At the DD-PBE0 level, F on O's site in amorphous Ga-Zn oxide (Ga:Zn = 1:5) (at an O site originally bonded to Zn at 1.93 Å, Zn at 1.95 Å, Zn at 1.95 Å, Zn at 2.02 Å) (remark: a learned potential made the glass; not checked against measurements; one site in one model) shows a reaction energy of filling the O vacancy (negative if favourable) (from ½F2, charge +2 when empty and +1 when filled, Fermi level at the conduction band minimum) of -6.13 eV. At the HSE06 (relaxed in HSE06) level, substitutional N on the O site in amorphous Ga-Zn-O (Ga:Zn = 1:1) (at an O site originally bonded to Ga at 1.86 Å, Ga at 1.87 Å, Zn at 1.93 Å) (remark: a learned potential made the glass; not checked against measurements, and a related check on crystals missed; one site in one model) shows a reaction energy of filling the O vacancy (negative if favourable) (from ½N2, charge 0 when empty and -1 when filled, Fermi level at the conduction band minimum) of 0.11 eV and a reaction energy of filling the O vacancy (negative if favourable) (from ½N2, charge +2 when empty and -1 when filled, Fermi level at the conduction band minimum) of -1.22 eV. At the r2SCAN meta-GGA level, one Cl atom replacing one O atom in amorphous In-Ga-Zn oxide (In:Ga:Zn atomic ratio 5:1:3) (at an O site originally bonded to Zn at 1.99 Å, In at 2.05 Å, In at 2.09 Å) (remark: a learned potential made the glass; not checked against measurements; one site in one model; includes a lasting rearrangement of the glass) shows a reaction energy of filling the O vacancy (negative if favourable) (from ½Cl2, charge 0 when empty and +1 when filled, Fermi level at the conduction band minimum) of -2.52 eV and a reaction energy of filling the O vacancy (negative if favourable) (from ½Cl2, charge +2 when empty and +1 when filled, Fermi level at the conduction band minimum) of -2.07 eV. According to HISS, N on O's site in amorphous Ga-Zn oxide (Ga:Zn = 5:1) (mean over sites) (remark: a learned potential made the glass; not checked against measurements, and a related check on crystals missed) has a reaction energy of filling the O vacancy (negative if favourable) (from ½N2, charge 0 when empty and -1 when filled, Fermi level at the conduction band minimum) of -1.21 eV. According to HISS, substitutional F on the O site in amorphous In-Zn-O (In:Zn = 1:3) (at an O site originally bonded to Zn at 1.99 Å, Zn at 2.02 Å, In at 2.13 Å, In at 2.30 Å) (remark: a learned potential made the glass; not checked against measurements; one site in one model; includes a lasting rearrangement of the glass) has a reaction energy of filling the O vacancy (negative if favourable) (from ½F2, charge 0 when empty and +1 when filled, Fermi level at the conduction band minimum) of -4.95 eV and a reaction energy of filling the O vacancy (negative if favourable) (from ½F2, charge +2 when empty and +1 when filled, Fermi level at the conduction band minimum) of -5.20 eV. At the HISS level, substitutional F on the O site in amorphous In-Zn-O (In:Zn = 1:2) (at an O site originally bonded to Zn at 1.93 Å, Zn at 2.07 Å, Zn at 2.07 Å, Zn at 2.15 Å, Zn at 2.16 Å) (remark: a learned potential made the glass; not checked against measurements; one site in one model) shows a reaction energy of filling the O vacancy (negative if favourable) (from ½F2, charge +2 when empty and +1 when filled, Fermi level at the conduction band minimum) of -3.71 eV. According to DD-PBE0, substitutional Cl on the O site in amorphous In-Zn-O (In:Zn = 1:5) (at an O site originally bonded to Zn at 1.96 Å, Zn at 1.99 Å, Zn at 2.01 Å, Zn at 2.09 Å) (remark: a learned potential made the glass; not checked against measurements; one site in one model) has a reaction energy of filling the O vacancy (negative if favourable) (from ½Cl2, charge 0 when empty and +1 when filled, Fermi level at the conduction band minimum) of -2.02 eV and a reaction energy of filling the O vacancy (negative if favourable) (from ½Cl2, charge +2 when empty and +1 when filled, Fermi level at the conduction band minimum) of -2.05 eV.